First-principles data

amorphous InGaZnO4 generated with a cooling rate of 3 K/ps, O atom (bonded to 2 In, 1 Ga and 1 Zn at 1.85 to 2.38 Å), non-defective cell, melt-quench realization 8 by r2SCAN with semicore states (remark: such values missed their lab check; a learned potential made the glass) → electric quadrupole coupling constant C_Q of the O-17 nucleus -1.67 MHz